We ran r2SCAN+D3(BJ) on VMo<sub>2</sub>TaS<sub>8</sub> (Imm2, orthorhombic) and found that its density of states N(E) averaged over approximately E<sub>F</sub> ± 0.4 eV is 0.154 states/eV per atom, its spin polarization P close to the Fermi level is -46.20 % and its highest spin magnetic moment among all atomic sites is 1.236 μB.

When neutral scandium on the platinum site (14-fold site) in Mg<sub>2</sub>Sc<sub>2</sub>Pt<sub>3</sub> (R-3m, rhombohedral) (49-atom cell) is calculated with r2SCAN-L, the density of states N(E) averaged over approximately E<sub>F</sub> ± 0.4 eV is 0.509 states/eV per atom.

When PdFeCu3Ni2 (P1) is calculated with DFT-r2SCAN, the density of states N(E) averaged over approximately E<sub>F</sub> ± 0.4 eV is 0.662 states/eV per atom, the spin polarization P close to the Fermi level is -53.08 %, the highest spin magnetic moment among all atomic sites is 3.243 μB and the energy of mixing ΔE<sub>mix</sub> (reference states: PdCu<sub>4</sub>Ni<sub>2</sub> and PdFe<sub>4</sub>Ni<sub>2</sub>, both in space group P-1) is 5.471 meV atom⁻¹.

We ran DFT-PBEsol on Sr<sub>2</sub>NiRu<sub>3</sub>Ge<sub>4</sub> (C222, orthorhombic) (remark: doubtful: it relaxed to a cell whose proportions differ from the given one's by over 8%) and found that its density of states N(E) averaged over approximately E<sub>F</sub> ± 0.4 eV is 0.505 states/eV per atom, its Hill shear modulus is 54.78 GPa, its polycrystalline Young's modulus (Hill) is 137.1 GPa, its highest phonon frequency at q = 0 for the cell used in the calculation is 285.5 cm^-1, its energy of mixing ΔE<sub>mix</sub> (reference states: SrRu<sub>2</sub>Ge<sub>2</sub> and SrNi<sub>2</sub>Ge<sub>2</sub>, both in space group I4/mmm) is -9.027 meV atom⁻¹ and its VRH Poisson's ratio is 0.251.

We ran HSE12s on Au5In6Sb4 (P1) and found that its density of states N(E) averaged over approximately E<sub>F</sub> ± 0.4 eV is 0.331 states/eV per atom.

When a neutral nickel vacancy in PtNiSb<sub>4</sub> (P2/m, monoclinic) (24-atom cell) is calculated with MS-B86bl, the density of states N(E) averaged over approximately E<sub>F</sub> ± 0.4 eV is 0.416 states/eV per atom.

We ran DFT-r2SCAN on Au<sub>4</sub>In<sub>3</sub>Sn<sub>3</sub> (P3m1, trigonal) and found that its density of states N(E) averaged over approximately E<sub>F</sub> ± 0.4 eV is 0.346 states/eV per atom.

We ran r2SCAN-L on Ru<sub>2</sub>Al<sub>3</sub> (I4/mmm, tetragonal) and found that its density of states N(E) averaged over approximately E<sub>F</sub> ± 0.4 eV is 0.318 states/eV per atom.

When zinc at the manganese position (site 1 of 2) in Mn<sub>2</sub>FeCoN<sub>4</sub> (I-4, tetragonal) (1 in 8) is calculated with DFT (LDA), the density of states N(E) averaged over approximately E<sub>F</sub> ± 0.4 eV is 0.715 states/eV per atom.

We ran r2SCAN+D4+SOC on S substituting for Br in ThBrCl (P21/m) (1 in 8) and found that its density of states N(E) averaged over approximately E<sub>F</sub> ± 0.4 eV is 0.427 states/eV per atom.

We ran r2SCAN+rVV10 on L12 Ni<sub>3</sub>Sn and found that its density of states N(E) averaged over approximately E<sub>F</sub> ± 0.4 eV is 0.749 states/eV per atom.

When manganese at the iridium position (site 1 of 2) in Ti<sub>6</sub>Ir<sub>7</sub>Al<sub>16</sub> (Fm-3m, cubic) (1 in 7) is calculated with DFT-HSE06, the density of states N(E) averaged over approximately E<sub>F</sub> ± 0.4 eV is 0.298 states/eV per atom, the spin polarization P close to the Fermi level is -27.70 %, the total spin magnetic moment of the cell is 4.344 μB and the highest spin magnetic moment among all atomic sites is 3.795 μB.

When IrNiSi (F-43m, cubic) is calculated with DFT-PBEsol, the density of states N(E) averaged over approximately E<sub>F</sub> ± 0.4 eV is 0.408 states/eV per atom.

We ran MS0 on Pt substituting for Ni in Cr3Ni (Pm-3n) (1 in 8) and found that its density of states N(E) averaged over approximately E<sub>F</sub> ± 0.4 eV is 1.319 states/eV per atom.

We ran DFT-r2SCAN on germanium at the tin position in Fe<sub>4</sub>Co<sub>2</sub>SnSi (P-4m2, tetragonal) (12.5% Ge) and found that its density of states N(E) averaged over approximately E<sub>F</sub> ± 0.4 eV is 0.628 states/eV per atom, its spin polarization P close to the Fermi level is -40.97 %, its total spin magnetic moment of the cell is 96.65 μB and its highest spin magnetic moment among all atomic sites is 2.954 μB.

When cadmium at the gold position (6-fold site) in Ni<sub>2</sub>AuIn<sub>2</sub> (P3m1, trigonal) (1 in 6) is calculated with r2SCAN+SOC, the density of states N(E) averaged over approximately E<sub>F</sub> ± 0.4 eV is 0.528 states/eV per atom.

When a neutral nickel vacancy in TiCo<sub>2</sub>NiSi<sub>2</sub> (P2<sub>1</sub>/m, monoclinic) (24-atom cell) is calculated with DFT-r2SCAN, the density of states N(E) averaged over approximately E<sub>F</sub> ± 0.4 eV is 0.588 states/eV per atom.

We ran DFT-PBEsol on CoGaGe (Pnma, orthorhombic) and found that its density of states N(E) averaged over approximately E<sub>F</sub> ± 0.4 eV is 0.581 states/eV per atom.

When V substituting for Nb in Nb3In (Pm-3n) (1 in 24) is calculated with BEEF-vdW, the density of states N(E) averaged over approximately E<sub>F</sub> ± 0.4 eV is 1.346 states/eV per atom.

When tellurium at the selenium position in Y<sub>8</sub>SiSe<sub>3</sub>S<sub>4</sub> (R-3m, rhombohedral) (1 in 6) is calculated with DFT-PBEsol, the density of states N(E) averaged over approximately E<sub>F</sub> ± 0.4 eV is 0.365 states/eV per atom.

When mercury at the copper position (site 1 of 2) in Cu<sub>3</sub>AsS<sub>4</sub> (I-42m, tetragonal) (1 in 15) is calculated with DFT-HSE06, the density of states N(E) averaged over approximately E<sub>F</sub> ± 0.4 eV is 0.156 states/eV per atom.

When a neutral carbon vacancy (next to 6 V) in VNbCSn (P-3m1, trigonal) (32-atom cell) is calculated with DFT-HSE06, the density of states N(E) averaged over approximately E<sub>F</sub> ± 0.4 eV is 0.402 states/eV per atom.

When indium at the germanium position in TaGe<sub>2</sub> (P3<sub>2</sub>12, trigonal) (1 in 18) is calculated with DFT-HSE06, the density of states N(E) averaged over approximately E<sub>F</sub> ± 0.4 eV is 0.261 states/eV per atom.

We ran MS-PBEl on Sn<sub>3</sub>Si<sub>4</sub> (C2/m, monoclinic) and found that its density of states N(E) averaged over approximately E<sub>F</sub> ± 0.4 eV is 0.028 states/eV per atom.